DFT results

compound & symmetry & system & method & RPA-corrected E$_{f}$(V_Pd) [eV] \\
\hline
LiMgPd$_{2}$ & Fm$\bar{3}$m, #225 & neutral palladium vacancy & r2SCAN with the RPA's correction & 1.55 \\
SrPd3Zn2 & P6/mmm & neutral Pd vacancy & r2SCAN with the RPA's correction & 1.91 \\